With r2SCAN + T-matrix and Boltzmann transport, we obtain for a Pt-for-Mg substitution in rock-salt MgO (1E20 defects/cc, defect charge +2, free-carrier scattering off) (remark: this method missed its lab check on dopants that give free carriers) a lattice thermal conductivity κ_L at 300 K in the mass-only approximation for defect scattering of 41.6 W m⁻¹ K⁻¹.
With PBE0-D3(BJ)//ωB97X-D3(BJ), we obtain for the gas-phase ion-pair formation e⁻ + SbH2(OMe) → SbH2⁻ + OCH3⁺ (rearranged) + e⁻ (remark: not checked against measurements) a 0 K thermochemical threshold energy of 8.61 eV.
With ωB97M-V//r2SCAN+rVV10, we obtain for the reaction O-[C3H9Si]* + InCp → O-In* + [C3H9Si]C5H5 (InCp = (cyclopentadienyl)indium) at a full inhibitor layer of (dimethylamino)trimethylsilane (bound by SiMe3(NMe2) + H* → SiC3H9* + C2H7N; 2.8 per nm²), less one molecule per cell, on a-SiO2 slab with 4.1 surface OH per nm² (simulation cell cross-section 1.45 nm²) (remark: not checked against measurements; one patch of a glass that a learned potential made; the slab has a lower form) an energy of the transition state with respect to the separated reactants of 2.06 eV, an activation barrier from the adsorbed state of 2.73 eV, a reaction energy from the separated reactants to the adsorbed products of 0.54 eV and an E(separated products) − E(separated reactants) of 1.41 eV.
With r²SCAN, we obtain for a carbon divacancy in 4H-SiC (4H, q = 0, C site (4 × Si at 1.89 Å)) (remark: such values missed their lab check; the frozen core may make Si's shifts 10 to 20% too large) a Si 2p XPS binding energy shift from the pristine host (initial-state approximation, one atom 1.1 Å away from the defect center) of -0.57 eV, an average change in silicon 2p binding energy from its perfect-crystal value for 2 atoms 2.4 Å from the defect center (initial-state approximation) of -0.43 eV, an initial-state Si 2p ΔBE referenced to the defect-free host (1 atom, distance to defect center 2.5 Å, algebraic minimum over 2 nonequivalent sites at that distance) of 0.56 eV, a Si 2p BE(defective) − BE(pristine), initial state only, single atom, higher-valued of 2 kinds of site at 2.5 Å from the defect centre of 0.66 eV, an initial-state Si 2p ΔBE referenced to the defect-free host (1 atom, distance to defect center 3.3 Å, algebraic minimum over 2 nonequivalent sites at that distance) of -0.45 eV and a Si 2p BE(defective) − BE(pristine), initial state only, single atom, higher-valued of 2 kinds of site at 3.3 Å from the defect centre of 0.60 eV.